Calculated properties

HSE06 predicts that CaYNO [P4/mmm, #123] has a calculated smallest direct gap of 1.764 eV.